splitting of surface-bound SiIN(C(CH₃)(NCH₃))(CH₃) into surface-bound SiN(C(CH₃)(NCH₃))(CH₃) and one iodine adatom on the Ni-terminated (100) face of δ-phase Ni₂Si (unit cell with b < a < c) by harmonic transition-state theory on optB88-vdW//rev-vdW-DF2 (remark: the same calculation in rev-vdW-DF2 missed its lab check on barriers; the surface itself rearranges) -> lg(k_rev/s⁻¹) at 300 °C, site-normalised, unit coverages 6.9
surface reaction CoH(PF₃)₂_ads → CoH(PF₃)_ads + PF₃_ads at the Al/Co-terminated (110) surface of CoAl by harmonic transition-state theory on optB88-vdW//rev-vdW-DF2 (remark: the same calculation in rev-vdW-DF2 missed its lab check on barriers; a ligand is bound by another atom than usual; the program warned about an electronic state; no saddle, as the path falls straight to the products) -> lg(k_rev/s⁻¹) at 300 °C, site-normalised, unit coverages 8.8
breakup of surface-bound SiBr₄ into surface-bound SiBr₃ and Br fragments on (021)-oriented, Si-terminated C49 TiSi₂ (crystal axes chosen so that a < c < b) by harmonic transition-state theory on RPBE//rev-vdW-DF2 -> lg(k_rev/s⁻¹) at 300 °C, site-normalised, unit coverages 1.6, log10 of the reactive sticking coefficient at 300 °C -10.4
the reaction MoOBr4* → MoOBr3* + Br* on Si-terminated tetragonal MoSi2(112) by harmonic transition-state theory on r²SCAN+rVV10//rev-vdW-DF2 (remark: the same calculation in rev-vdW-DF2 missed its lab check on barriers; further bonds break past the saddle) -> lg(k_rev/s⁻¹) at 300 °C, site-normalised, unit coverages -2.0, log10 of the reactive sticking coefficient at 300 °C 0.0
the reaction BCl3* → BCl2* + Cl* on Mo(321) precovered with 23.4 B per nm², 1.11 nm² cell by harmonic transition-state theory on rev-vdW-DF2 (remark: this method missed its lab check on clean surfaces' barriers; the surface itself rearranges; the layer rearranges into a lower form than its reference; the layer has a lower arrangement that the search missed; the saddle has no imaginary mode on a rigid slab; counts from the reactant's rearranged layer) -> lg(k_rev/s⁻¹) at 300 °C, site-normalised, unit coverages 9.1
reaction Ru(EtCp)(dmpd)* + H* → Ru(EtCp)* + Hdmpd* on Ru(0001), Hdmpd: 2,4-dimethyl-1,3-pentadiene, dmpd: 2,4-dimethylpentadienyl by harmonic transition-state theory on r²SCAN+rVV10//rev-vdW-DF2 (remark: the same calculation in rev-vdW-DF2 missed its lab check on barriers; the path may rise further; only an estimate, as no saddle converged) -> lg(k_rev/s⁻¹) at 300 °C, site-normalised, unit coverages -17.8
Me-amd ligand loss from AlH₂(Me-amd)* to give AlH₂* and Me-amd* on Al₃Sc(111) with Al/Sc termination, Me-amd: N,N'-dimethylacetamidinate by harmonic transition-state theory on RPBE//rev-vdW-DF2 (remark: DFT didn't follow the whole path) -> lg(k_rev/s⁻¹) at 300 °C, site-normalised, unit coverages 7.5, log10 of the reactive sticking coefficient at 300 °C -11.1
cyclo[C(CH₂CH₃)CH₂CH₂CH₂CH]_ads → cyclo[C(CH₂CH₃)CH₂CH₂CHCH]_ads + H_ads at the iridium (111) surface by harmonic transition-state theory on RPBE//rev-vdW-DF2 -> lg(k_rev/s⁻¹) at 300 °C, site-normalised, unit coverages 6.1, log10 of the reactive sticking coefficient at 300 °C -12.4
the reaction TiCpCl2* → TiCl2* + (Cp)* on Al-terminated Al3Ti(110) by harmonic transition-state theory on r²SCAN+rVV10//rev-vdW-DF2 (remark: the same calculation in rev-vdW-DF2 missed its lab check on barriers; DFT didn't follow the whole path; an earlier saddle may be higher) -> lg(k_rev/s⁻¹) at 300 °C, site-normalised, unit coverages 7.2
CpTiCl3* + AlH₂* → CpTiCl2* + AlH₂Cl* on the Al-terminated γ-TiAl(110) surface by harmonic transition-state theory on rev-vdW-DF2 (remark: this method missed its lab check on barriers; a bond is so stretched that an adsorbate may be little more than its pieces) -> lg(k_rev/s⁻¹) at 300 °C, site-normalised, unit coverages -0.3
AlH(CH₃)₂Cl(a) → Al(CH₃)₂Cl(a) + H(a) on IrAl(110)-Al/Ir by harmonic transition-state theory on r²SCAN+rVV10//rev-vdW-DF2 (remark: the same calculation in rev-vdW-DF2 missed its lab check on barriers) -> lg(k_rev/s⁻¹) at 300 °C, site-normalised, unit coverages 11.3
the reaction SiFI2* → SiFI* + I* on Ni/Si-terminated NiSi(111) by harmonic transition-state theory on rev-vdW-DF2 (remark: this method missed its lab check on barriers; the surface itself rearranges; an adsorbate has partly split) -> lg(k_rev/s⁻¹) at 300 °C, site-normalised, unit coverages 5.9
SiH₃OC(CH₃)(CHC(CH₃)(O))(ads) → SiH₂OC(CH₃)(CHC(CH₃)(O))(ads) + H(ads) on Cu(111) by harmonic transition-state theory on RPBE//rev-vdW-DF2 (remark: it probably has a faster way to split) -> lg(k_rev/s⁻¹) at 300 °C, site-normalised, unit coverages 7.7, log10 of the reactive sticking coefficient at 300 °C -13.0
the reaction AlH(hfac)* → AlH* + hfac* on Al-terminated θ-CuAl2(001), hfac: hexafluoroacetylacetonate by harmonic transition-state theory on RPBE//rev-vdW-DF2 (remark: the surface itself rearranges; the barrier may be too low, as DFT didn't follow the whole path; DFT didn't follow the whole path) -> lg(k_rev/s⁻¹) at 300 °C, site-normalised, unit coverages 4.6
reaction NH₂* → NH* + H* on Rh(111) precovered with 7.9 NH per nm², 1.01 nm² cell by harmonic transition-state theory on r²SCAN+rVV10//rev-vdW-DF2 (remark: the same calculation in rev-vdW-DF2 missed its lab check on clean surfaces' barriers; the barrier may be too high, as the path starts above the reactants' lowest state; the slab's lower magnetic state isn't used) -> lg(k_rev/s⁻¹) at 300 °C, site-normalised, unit coverages 5.2
SiCl₃F_ads → SiCl₂F_ads + Cl_ads on silicon-terminated CoSi₂(111) by harmonic transition-state theory on RPBE//rev-vdW-DF2 -> lg(k_rev/s⁻¹) at 300 °C, site-normalised, unit coverages -2.2, log10 of the reactive sticking coefficient at 300 °C -17.8
the reaction Al(N(CH3)2)2(acac)* → Al(N(CH3)2)2* + acac* on Al/Rh-terminated RhAl(110), acac: acetylacetonate by harmonic transition-state theory on RPBE//rev-vdW-DF2 (remark: the saddle has no imaginary mode on a rigid slab; the barrier may be too low, as DFT didn't follow the whole path; a much lower path may exist) -> lg(k_rev/s⁻¹) at 300 °C, site-normalised, unit coverages 3.2, log10 of the reactive sticking coefficient at 300 °C -24.2
step TaHCl₄* + H* → TaCl₄* + H₂* on Al₃Ta(110) with Al termination by harmonic transition-state theory on r²SCAN+rVV10//rev-vdW-DF2 (remark: the same calculation in rev-vdW-DF2 missed its lab check on barriers; the program warned about an electronic state) -> lg(k_rev/s⁻¹) at 300 °C, site-normalised, unit coverages -1.4
Mo(HF)NF* → MoNF* + HF* on the Mo/N-terminated β-Mo₂N(001) surface by harmonic transition-state theory on rev-vdW-DF2 (remark: this method missed its lab check on barriers; a lower minimum than the products' lies just after the saddle; no saddle, as the path falls straight to the products) -> lg(k_rev/s⁻¹) at 300 °C, site-normalised, unit coverages 9.1
bond scission of adsorbed AlHBr₂ that gives AlBr₂* and H* on tungsten (110) by harmonic transition-state theory on optB88-vdW//rev-vdW-DF2 (remark: the same calculation in rev-vdW-DF2 missed its lab check on barriers; a bond is so stretched that an adsorbate may be little more than its pieces) -> lg(k_rev/s⁻¹) at 300 °C, site-normalised, unit coverages 8.6
the reaction TaH3Cp2* → TaH3(Cp)* + (Cp)* on Si-terminated TaSi2(10-12) by harmonic transition-state theory on optB88-vdW//rev-vdW-DF2 (remark: the same calculation in rev-vdW-DF2 missed its lab check on barriers; the surface itself rearranges; it probably has a faster way to split; DFT didn't follow the whole path) -> lg(k_rev/s⁻¹) at 300 °C, site-normalised, unit coverages -3.4
CH₂N_ads → HCN_ads + H_ads on silicon-terminated NbSi₂(101̄2) by harmonic transition-state theory on r²SCAN+rVV10//rev-vdW-DF2 (remark: the same calculation in rev-vdW-DF2 missed its lab check on barriers) -> lg(k_rev/s⁻¹) at 300 °C, site-normalised, unit coverages 2.0
C₂H₆(a) → C₂H₅(a) + H(a) on HfN(100)-Hf/N by harmonic transition-state theory on RPBE//rev-vdW-DF2 (remark: the program warned about an electronic state) -> lg(k_rev/s⁻¹) at 300 °C, site-normalised, unit coverages -1.7, log10 of the reactive sticking coefficient at 300 °C -16.4
bond scission of adsorbed Al(CH₃)₂Cl that gives Al(CH₃)₂* and Cl* on nickel (111) by harmonic transition-state theory on optB88-vdW//rev-vdW-DF2 (remark: the same calculation in rev-vdW-DF2 missed its lab check on barriers; the path may not begin at the reactant's pose; it probably has a faster way to split) -> lg(k_rev/s⁻¹) at 300 °C, site-normalised, unit coverages 10.8, log10 of the reactive sticking coefficient at 300 °C 0.0
elementary step CH₃C(CH₂)CH₃* + * → CH₃CCH₃* + CH₂* on tetragonal WSi₂(112) with Si termination by harmonic transition-state theory on optB88-vdW//rev-vdW-DF2 (remark: the same calculation in rev-vdW-DF2 missed its lab check on barriers; the surface itself rearranges) -> lg(k_rev/s⁻¹) at 300 °C, site-normalised, unit coverages 2.8